Within r2SCAN+rVV10, reconstructed hydroxylated hexagonal La2O3(0001) with OH groups after adsorption of 5.0 HF/nm² (1.20 nm² surface cell) (remark: a rebuilt layer, which a real surface needn't reach; from a provisional projection) is found to have a mean H-La ICOHP (added H bonded to 1 La and 1 O) of -0.24 eV, a mean H-La bond order ICOBI (added H bonded to 1 La and 1 O) of 0.02, a mean H-O ICOHP (added H bonded to 1 La and 1 O) of -9.33 eV and a mean H-O bond order ICOBI (added H bonded to 1 La and 1 O) of 0.70.